Computed values

α-cristobalite SiO2(101) with 4.9 single silanols per nm², band of the Si-O stretch of OH bonded to Hf and Si (one mode per cell) at the reacting site before the step O-HfCl3* + iPrOH → O-HfCl2(OiPr)* + HCl (earlier: HfCl4 binds at O-H and loses Cl as HCl), 1.6 nm² cell
functional: rev-vdW-DF2
remark: not checked against measurements; less sure, as it couples to atoms that were held
IR intensity per cell with the field normal to the surface: 40 km/mol